DFT results

crystal	symmetry	functional	enthalpy of formation [eV atom⁻¹]	experimental value
α-quartz-type GaAsO4	P3121	r²SCAN	-1.65	formation enthalpy -240.6 kcal/mol (298 K)